{"compound": "rock-salt NiO (0 0 1) surface", "system": "12.3 Å thin film", "method": "GGA-PBEsol", "remark": "doubtful", "γ_surf [J/m²]": 0.56}
{"compound": "Zr₂HfN₃ (0 0 1) surface", "space_group": "#71", "system": "14.6 Å thin film", "method": "SevenNet-l3i5 (machine-learned potential)", "γ_surf [J/m²]": 2.14}
{"compound": "LiI (1 1 0) surface", "space_group": "#225", "system": "6.3 Å thin film", "method": "PET-MAD-S 1.6+D3(BJ) (machine-learned potential)", "γ_surf [J/m²]": 0.36}
{"compound": "orthorhombic tridymite (SiO₂)", "space_group": "#20", "system": "(1 1 0) facet, 13.1 Å thin film", "method": "LDA", "remark": "doubtful: it includes the strain energy of another functional's geometry", "γ_surf [J/m²]": 1.98, "observed": "SiO2 (amorphous): mean surface energy = 0.259 J/m² (296 K, heat of solution)"}
{"compound": "Zr₂Hf₂CN₃ (112̄0) surface", "space_group": "#160", "system": "4.8 Å thin film", "method": "PET-OMAD-S (machine-learned potential)", "γ_surf [J/m²]": 3.19}
{"compound": "TaAlO₄ (0 0 1) surface", "space_group": "#12", "system": "18.6 Å thin film", "method": "GGA-PBE", "γ_surf [J/m²]": 0.73}
{"compound": "rock-salt NaBr", "space_group": "Fm-3m", "system": "(001) surface, 11.9 Å film", "method": "r²SCAN", "remark": "doubtful: it includes the strain energy of another functional's geometry", "γ_surf [J/m²]": 0.17, "observed": "surface energy = 0.178 J/m² ((001) face, extrapolated to 0 K, cleavage or contact angle)"}
{"compound": "InPtLa (101̄0) surface", "space_group": "#189", "system": "6.7 Å thin film", "method": "r2SCAN+SOC", "remark": "doubtful: it includes the strain energy of another functional's geometry", "γ_surf [J/m²]": 1.17}
{"compound": "CuLuS₂ (112̄0) surface", "space_group": "#156", "system": "5.7 Å thin film", "method": "GGA-PBEsol", "γ_surf [J/m²]": 0.86}
{"compound": "WTaN₂ (112̄0) surface", "space_group": "#156", "system": "9.1 Å thin film", "method": "r²SCAN", "remark": "doubtful: it includes the strain energy of another functional's geometry", "γ_surf [J/m²]": 1.07}
{"compound": "chalcopyrite ZnGeP₂ (1 1 0) surface", "system": "3.8 Å thin film", "method": "MACE-MPA-0 (machine-learned potential)", "γ_surf [J/m²]": 0.57}
{"compound": "CoPt2Cu", "space_group": "Pmmm", "system": "(110) surface, 8.6 Å film", "method": "r²SCAN", "remark": "doubtful: it includes the strain energy of another functional's geometry", "γ_surf [J/m²]": 1.72}
{"compound": "tetragonal gamma-AlLiO₂ (0 0 1) surface", "system": "4.7 Å thin film", "method": "LDA", "remark": "doubtful: it includes the strain energy of another functional's geometry", "γ_surf [J/m²]": 1.84}
{"compound": "B27 TiSi (0 1 0) surface", "system": "7.3 Å thin film", "method": "PET-OMat-S (machine-learned potential)", "γ_surf [J/m²]": 1.87}
{"compound": "CuLaOSe (1 0 0) surface", "space_group": "#129", "system": "6.0 Å thin film", "method": "GGA-PBEsol", "γ_surf [J/m²]": 0.85}
{"compound": "W₃Ti₂ (1 0 0) surface", "space_group": "#12", "system": "19.3 Å thin film", "method": "GGA-PBE", "remark": "doubtful: it includes the strain energy of another functional's geometry", "γ_surf [J/m²]": 3.34}
{"compound": "CsCl-type NiBe (1 1 0) surface", "system": "9.1 Å thin film", "method": "r²SCAN", "γ_surf [J/m²]": 2.54}
{"compound": "ZnHgCdTe₃ (1 0 0) surface", "space_group": "#44", "system": "9.0 Å thin film", "method": "GGA-PBE", "remark": "doubtful: it includes the strain energy of another functional's geometry", "γ_surf [J/m²]": 0.17}
{"compound": "fcc Ir", "space_group": "Fm-3m", "system": "(111) surface, 6.7 Å film", "method": "LDA", "remark": "doubtful: it includes the strain energy of another functional's geometry", "γ_surf [J/m²]": 2.86}
{"compound": "W", "space_group": "Im-3m", "system": "(110) surface, 13.5 Å film", "method": "PW91", "remark": "doubtful: it includes the strain energy of another functional's geometry", "γ_surf [J/m²]": 3.15, "observed": "W (Im-3m): mean surface energy = 2.9 J/m² (crystal-vapor)"}
{"compound": "InGa2As2Sb", "space_group": "P3m1", "system": "(11-20) surface, 4.2 Å film", "method": "PET-OMAD-S (machine-learned potential)", "γ_surf [J/m²]": 0.46}
{"compound": "Ru₂GeSi (1 0 0) surface", "space_group": "#4", "system": "19.2 Å thin film", "method": "r²SCAN", "γ_surf [J/m²]": 1.94}
{"compound": "TaSiC₂ (112̄0) surface", "space_group": "#160", "system": "6.4 Å thin film", "method": "PET-MAD-S 1.6 (machine-learned potential)", "γ_surf [J/m²]": 2.26}
{"compound": "MoTaCN (112̄0) surface", "space_group": "#156", "system": "8.8 Å thin film", "method": "PET-MAD-S 1.6 (machine-learned potential)", "γ_surf [J/m²]": 2.43}